Calculated properties

quartz (SiO₂) in P3₂21, trigonal, nitrogen–carbon complex (NO–CO), in its lowest form at each charge by HSE06 (remark: depends on the cell's size; not checked against measurements) -> pressure coefficient of ε(+1/0) − EV 47 meV/GPa, d[EC − ε(+1/0)]/dP 58 meV/GPa